Calculated properties

GaAlN2 in R3m, ordered R3m structure with 25% unlike-atom pairs; SevenNet-0 (machine-learned potential); energy relative to the R3m order with 38% unlike pairs: 2.999 meV/atom